α-quartz SiO2 [P3221], vacancy of Si next to interstitial H, charge -2, spin 1/2, about C1 symmetry, nucleus: O with 2 Si at 1.58 to 1.87 Å, 2.3 Å from the atom with the most spin | r2SCAN on HSE06 geometries | ¹⁷O NQCC: -5.42 MHz | Voronoi spin population of the atom: 0.083 electrons
amorphous InGaZnO₄ generated with a cooling rate of 270 K/ps, O atom (neighbours Ga at 1.86 Å (which has 4 O), Zn at 2.06 Å (5 O), Zn at 2.13 Å (4 O), Zn at 2.15 Å (4 O); 2.4 Å from the defect) at interstitial H (charge 0; as H on metal; nearest metals Zn at 1.7 Å, Zn at 1.7 Å, Zn at 2.6 Å, Zn at 2.7 Å and Zn at 3.0 Å) | LAK on r2SCAN geometries (remark: a learned potential made the glass; this form is never the stable one in HSE06) | ¹⁷O isotropic hyperfine coupling constant: -38.3 MHz | smallest-magnitude ¹⁷O A-tensor principal component: -24.3 MHz | principal ¹⁷O HFCC (middle in magnitude): -24.3 MHz | largest-magnitude principal value of the ¹⁷O hyperfine tensor: -66.2 MHz
Pt grown pseudomorphically on Au(111) | rev-vdW-DF2 (remark: the same calculation in r2SCAN+rVV10 missed its lab check on wetting) | differential formation energy per atom of monolayer 1, unstrained bulk metal reference (wetting if negative): 0.46 eV | energy change per atom on transferring metal from its unstrained bulk to monolayer 2: 0.23 eV | energy change per atom on transferring metal from its unstrained bulk to monolayer 3: 0.01 eV | Δγ = (EML/sub − E_sub − N E_bulk)/A: 0.99 J/m^2 | ΔE_bury per atom (first ML beneath one substrate layer): -0.31 eV
ZrO₂ glass, one H2 molecule, bottleneck of one cell, ring = 4 Zr + 4 O, d(bottleneck center–nearest atom) = 0.64 Å in the unperturbed host, guest–host d_min = 1.90 Å for H···O | PBE0-D3(BJ) on r2SCAN+rVV10 geometries (remark: not checked against measurements; a learned potential made the glass; bonds of the glass change; for the intact gas, which may also react with the glass) | permeation barrier (highest point on the lowest-barrier path through the glass, relative to the free gas): 2.01 eV | energy barrier for diffusion along the easiest path through the glass (highest point minus lowest-energy site): 1.80 eV
O at the Σ3 (112)[1-10] symmetric tilt grain boundary in fcc Rh, one solute atom per 0.71 nm² | r2SCAN (remark: this method missed its lab check) | segregation energy at the most stable site, relative to an interstitial site in bulk Rh (negative = favorable segregation): -1.00 eV
bare m-HfO₂(1̄11) surface, surface O atom (bonded to O and 3 Hf; 2.2 Å below the adsorbate-free surface's top heavy atom) beside reacted F2 (split into 2 × F (on Hf)), 0.76 nm⁻² coverage | HSE06 ΔSCF on r2SCAN+rVV10 geometries (remark: its lab check passed, but had no case like this; other products may be lower; less sure, as electrons probably drifted into a level that the hole pulls down) | O 1s core-level binding energy (CLBE, from the surface's pre-adsorption vacuum level, aligned to one measured peak): 538.08 eV | O 1s BE shift from the substrate signal: 2.59 eV
non-crystalline Si₃N₄ with 4.3 surface NH₂ and 4.3 surface NH per square nanometer, reaction N-H* + SiPh(OMe)3 → N-SiPh(OMe)2* + MeOH (SiPh(OMe)3 = trimethoxy(phenyl)silane), 1.16 nm² surface unit cell, gas-phase pressure of 10 Pa | transition-state theory on r2SCAN+rVV10 (remark: this method missed its lab check on sticking probabilities; its edge-sharing tetrahedra may be unusually reactive; one patch of a glass that a learned potential made; the adsorbed and transition states count from slightly different forms of the surface; the slab has a lower form) | log10 of the site-normalized net reaction rate in s⁻¹ at 150 °C, with competing channels neglected: -7.1 | log10 of the site-normalized net reaction rate in s⁻¹ at 250 °C, with competing channels neglected: -6.5 | log10 of the site-normalized net reaction rate in s⁻¹ at 350 °C, with competing channels neglected: -6.0 | log10 of the site-normalized net reaction rate in s⁻¹ at 450 °C, with competing channels neglected: -5.7
OC(O)C(O)O(ads) → OC(O)CO(ads) + O(ads) on the Cu(111) surface | optB88-vdW//rev-vdW-DF2 (remark: the same calculation in rev-vdW-DF2 missed its lab check) | Ea from the adsorbed reactant: 1.21 eV
aqueous Sn-O scission with OH⁻ as the etching species (Sn(OH)₂F-OSn(OH)₃ cluster for SnO₂), 3 additional explicit water molecules, 1 M etchant, hydrolysis | ωB97M-V/C-PCM//B3LYP-D4 (remark: this method missed its lab check; includes the metal's uptake of water; the metal may hold too few waters; forms with a further bridge, which can be much lower, were left out) | relative Gibbs energy of the pre-reactive complex (25 °C, separated reactants as zero): -176.8 kJ/mol | free energy change from the separate reactants to the Sn-O bond-breaking transition state at 25 °C: -130.3 kJ/mol | ΔG(separated reactants → product complex) at 25 °C: -153.3 kJ/mol
hydrogen interstitial in an molybdenum(110)/amorphous Al₂O₃/molybdenum(110) stack, d = 1.3 Å from the electrode's outermost plane, interface 1, 8.9×10¹³ cm^-2 | HSE06 (remark: one site in one model; only its sign was checked against measurements) | electron barrier shift (positive for an increase in effective work function): 0.00 eV
wurtzite ZnO [P63mc], Ag on Zn's site, net spin 2 μB at charge +1 and 1 μB at charge 0 | DD-r2SCAN | offset ΔQ of the potential energy curve minima for charge states +1 and 0: 2.77 amu^½ Å | maximum ionic displacement between the +1 and 0 charge states: 0.19 Å
BHOH on Mo(321) | optB88-vdW//rev-vdW-DF2 (remark: the same calculation in rev-vdW-DF2 missed its lab check) | formation energy taking BH₃(g), H₂O(g) and H₂(g) as reference states: -3.15 eV
fcc Ir(111) with a single O adatom per supercell, surface area per cell: 102 Å² | PBEsol+SOC + Boltzmann transport (remark: the same calculation in r2SCAN missed its lab check) | degree of diffuse electron scattering, 1 - p (0 when purely specular): 0.670 | (ρ_film − ρ0)·t/2 for a thick film with two identical surfaces: 4.18 μΩ cm nm | non-specular (diffuse) scattering cross section per defect: 18.0 Å² | added resistivity × thickness versus the clean surface, scaled to one defect per nm²: 1.12 μΩ cm nm
dissociative electron attachment to gas-phase RuFCl₂ yielding RuFCl⁻ + Cl | CCSD(T)//ωB97X-D3(BJ) (remark: not checked against measurements) | thermochemical threshold at 0 K: 0.00 eV
bare Ru(0001), reaction Ta(NMe2)5 → C10H29N5Ta* + H* (by C-H scission; Ta(NMe2)5 = pentakis(dimethylamido)tantalum) at a full inhibitor layer of aniline (bound by aniline → C6H6N* + ½ H2; 1.9 per nm²), less one molecule per cell,, 1.57 nm² cell | r2SCAN+rVV10 | d(C–H) of the reacting pair at the TS: 1.67 Å | d(H–Ru) of the reacting pair at the TS: 1.76 Å | d(C–Ru) of the reacting pair at the TS: 2.62 Å
H interstitial near the Si(001) interface with Si₃N₄, 2.1 Å on the Si side of interface 1, coordinated by 1 Si at charge +1 and by 1 Si at charge -1 | HSE06 (remark: one site in one model; its depth differs with its charge; this method missed its lab check) | E(+1/0) − EV, with EV of Si: 0.65 eV | EC − Et (+1/0, Si): 0.48 eV | thermodynamic transition level ε(+1/0) relative to the valence band maximum of amorphous Si₃N₄: 2.17 eV | (+1/0) charge transition level below the CBM of amorphous Si₃N₄: 2.27 eV
hydrogenated amorphous silicon carbonitride (SiCN:H) with 39% H (modelled as Si36N22C28H54), reaction Si-CH3 + NH3 → Si-NH2 + CH4 of one molecule with one Si-CH3 bond, at one 1.86 Å bond picked for a low transition state, with the attacked Si bonded to 2 N and 2 C, and the leaving C to 3 H and 1 Si at angles of 110°, 111° and 112° to the bond, with the molecule beside it, before it reacts | r2SCAN+rVV10 (remark: the glass is a bond-switching model) | q_Bader(attacked Si): 2.96 e | Bader charge on the leaving C atom: -0.80 e | Bader charge of the nitrogen from the molecule: -1.18 e | net Bader charge on the transferring H: 0.40 e
the gas-phase dissociation Ta(NEt2)3 → Ta(NEt2)2 + NEt2 | PBE0-D3(BJ)//ωB97X-D3(BJ) (remark: not checked against measurements) | bond strength (BDE, 0 K): 3.52 eV
Ca2N [R-3m], r2SCAN structure | HSE06 + Boltzmann transport with a constant relaxation time (remark: the same calculation in r2SCAN missed its lab check on Hall coefficients for a constant mean free path; without dispersion, so weakly bound layers or chains may lie too far apart; so anisotropic that a polycrystal's value can lie far from the mean) | ordinary RH at 295 K (H ∥ a, low-field limit, negative if electron-like): -8.42 ×10⁻¹⁰ m³/C | low-field ordinary Hall coefficient RH at 295 K for B ∥ c: -4.57 ×10⁻¹⁰ m³/C | direction-averaged ordinary low-field Hall coefficient RH at 295 K (negative for electrons): -7.13 ×10⁻¹⁰ m³/C
Co at the Rh(111)/TiN(111) coincidence interface with N-terminated TiN, most energetically favourable site, 1 impurity atom per 1.00 nm², cell matching 16:13, misorientation 13.9°, strain on TiN -0.4%/-0.4% | r2SCAN (remark: an idealized interface, with no sites tried inside the TiN) | minimum Co-N distance from the solute: 2.18 Å | minimum Co-Rh distance from the solute: 2.53 Å | minimum Co-Ti distance from the solute: 2.83 Å | net Bader charge of the Co solute: 0.69 e | Hirshfeld magnetic moment of the cobalt solute: 2.11 μ_B | Voronoi polyhedral volume of the Co solute atom: 12.5 Å³
the gas-phase dissociative electron attachment e⁻ + HfI3 → HfI2 + I⁻ | ωB97M-V//ωB97X-D3(BJ) (remark: not checked against measurements; spin-contaminated) | thermochemical threshold at 0 K: 0.54 eV
gaseous Ni(iPr-amd), name: (N,N'-diisopropylacetamidinato)nickel | ωB97M-V//ωB97X-D3(BJ) | energy change on structural relaxation of the cation after vertical ionization: -0.19 eV
zircon-type HfSiO₄, Si antisite on the Hf site (Si_Hf), minimum-energy configuration at every charge state | DD-r2SCAN (remark: not checked against measurements) | Ω_rel for q = -2 with EF at the valence-band maximum: 10.5 Å³ | charge-state -2 relaxation volume, Fermi level pinned to the conduction band edge: 2.7 Å³ | dΔE_f/dε for (001) in-plane biaxial strain (positive in tension), q = -2, εF = 0 at the VBM: -196 meV/% | rate of change of the formation energy with uniaxial-stress tensile strain along [100], q = -2, Fermi energy at the valence band edge, lowest value over orientations: -99 meV/% | upper limit over orientations of the formation energy vs. tensile strain slope, uniaxial stress along [100], charge -2, Fermi energy at the valence band edge: -87 meV/%
noncentrosymmetric orthorhombic Pca2₁ polymorph of Hf₀.₅Zr₀.₅O₂, (001) film, -3% biaxial strain, Hf₁₆Zr₁₆O₆₄ SQS cell, homogeneous polarization switching via the tetragonal phase | HSE06 on r2SCAN+rVV10 geometries | theoretical Eg (at the transition state): 5.94 eV